InGa2Sb3 (space group Imm2); r²SCAN; theoretical smallest direct gap 0.149 eV
YGaN2 (space group R-3m); GW (G0W0@PBE); theoretical smallest direct gap 2.433 eV
MgAl2ZrO6 (space group R32); r²SCAN; theoretical smallest direct gap 4.272 eV
RuAsP (space group Pmn21); GW (G0W0@PBE); theoretical smallest direct gap 1.197 eV
CdZn5O6 (space group P3m1), at 16 GPa; rev-vdW-DF2 (remark: doubtful: the gap is so narrow that the bands may be crossed or inverted); theoretical smallest direct gap 0.142 eV
SnO (space group Pmn21); rVV10; theoretical smallest direct gap 2.033 eV; vs experiment: SnO (P4/nmm): smallest direct gap = 2.5 eV
ordered Ga0.5Al0.5Sb (space group P3m1), under biaxial strain of -4.5% in the (11-20) plane; GGA-PBEsol (remark: doubtful: the gap is so narrow that the bands may be crossed or inverted); theoretical smallest direct gap 0.069 eV
Ga4Se3S (space group P3m1); HSE06; theoretical smallest direct gap 1.579 eV
SnGe2SeTe2 (space group P3m1); HSE06@PBE; theoretical smallest direct gap 0.514 eV
Cs2Ge2Br3I3 (space group Cm); LAK; theoretical smallest direct gap 0.523 eV
Ga4TeSeS2 (space group P3m1); GW (G0W0@PBE); theoretical smallest direct gap 1.248 eV
ScAl5N6 (space group C2/m); GW (G0W0@PBE); theoretical smallest direct gap 4.922 eV
LiAlCl2Br2 (space group Cm); HSE06; theoretical smallest direct gap 4.520 eV
TiSi3O8 (space group P3), at 1.5 GPa; HSE06; theoretical smallest direct gap 6.245 eV
ordered Ga0.875Al0.125N (space group P3m1), under biaxial strain of +1% in the (0001) plane; HSE06@PBE; theoretical smallest direct gap 3.311 eV
A-type lanthana; GW (G0W0@PBE); theoretical smallest direct gap 5.604 eV; vs experiment: La2O3 (C-form, Ia-3): optical gap = 5.6 eV (film, onset of strong absorption, UV absorption edge)